Task: estimate the r2SCAN+rVV10 result for SrN2 (space group I4/mmm).
Answer: theoretical density 4.21 g/cm³, energy above the convex hull of competing phases -204 meV/atom, cohesive energy of the solid 4.58 eV atom⁻¹ and electronic density of states at the Fermi level N(EF) 0.06 per eV per atom

Task: estimate the r2SCAN result for PdTe3 (space group P-3m1).
Answer: theoretical density 7.57 g/cm³, energy above the convex hull of competing phases 38 meV/atom, cohesive energy of the solid 2.94 eV atom⁻¹ and electronic density of states at the Fermi level N(EF) 0.53 per eV per atom

Task: estimate the r2SCAN result for Mn2Fe3Ge3 (space group Cmcm).
Answer: theoretical density 7.74 g/cm³, energy above the convex hull of competing phases 59 meV/atom, cohesive energy of the solid 4.08 eV atom⁻¹ and electronic density of states at the Fermi level N(EF) 0.43 per eV per atom

Q: What does r2SCAN give for Au8Al16H (space group Imm2) (no spin)?
A: The theoretical density is 7.59 g/cm³, the cohesive energy of the solid is 3.91 eV atom⁻¹ and the electronic density of states at the Fermi level N(EF) is 0.27 per eV per atom.

Q: What does r2SCAN+rVV10 give for BaSrC3 (space group P-1)?
A: The theoretical density is 4.64 g/cm³, the energy above the convex hull of competing phases is 14 meV/atom and the cohesive energy of the solid is 5.62 eV atom⁻¹.

Task: estimate the r2SCAN result for Ba6Ga10Al2O23(O2) (space group P1).
Answer: theoretical density 4.94 g/cm³, energy above the convex hull of competing phases 30 meV/atom and cohesive energy of the solid 5.27 eV atom⁻¹

Q: What does r2SCAN give for CoRhGe2 (space group P2_1/m)?
A: The theoretical density is 9.01 g/cm³, the energy above the convex hull of competing phases is 18 meV/atom, the cohesive energy of the solid is 4.79 eV atom⁻¹ and the electronic density of states at the Fermi level N(EF) is 0.31 per eV per atom.

Q: What does r2SCAN give for La2FeO4 (space group I4/mmm)?
A: The theoretical density is 6.42 g/cm³, the energy above the convex hull of competing phases is 42 meV/atom and the cohesive energy of the solid is 6.45 eV atom⁻¹.

Task: estimate the r2SCAN result for LiNd5S8 (space group I-4).
Answer: theoretical density 5.21 g/cm³ and energy above the convex hull of competing phases 13 meV/atom

Task: estimate the r2SCAN result for HgHf2S4 (space group P-3m1).
Answer: theoretical density 6.43 g/cm³, energy above the convex hull of competing phases 20 meV/atom and cohesive energy of the solid 5.10 eV atom⁻¹

Task: estimate the r2SCAN+rVV10 result for Pt2In3 (space group P-3m1).
Answer: theoretical density 12.29 g/cm³, energy above the convex hull of competing phases 0 meV/atom, cohesive energy of the solid 4.63 eV atom⁻¹ and electronic density of states at the Fermi level N(EF) 0.20 per eV per atom

Task: estimate the HSEsol result for Cu15Zn2Ga8Al7Te32 (space group P1) (no spin).
Answer: theoretical density 5.72 g/cm³